First-principles data

Crystal & Symmetry & Theory & Result \\
\hline
Li3C2Br & Cm & AFQMC on cohesion (with the RPA's size correction) & cohesive energy by AFQMC 4.19 eV per atom; share of the cohesive energy that comes from correlation 28 % \\
Rb$_3$Hg$_3$Cd & C2/m, monoclinic & r²SCAN & density 5.85 g/cm³; energy above competing phases 13 meV/atom; cohesive energy 0.89 eV/atom; states at Fermi level 0.58 per eV per atom \\
Bi$_4$Se$_5$ & P2$_1$/m, monoclinic & r2SCAN+rVV10 & net moment 0.00 μB/atom \\
Ca$_3$Ag$_4$Au$_3$ & Pnma, orthorhombic & r²SCAN & volume 21.9 Å³/atom \\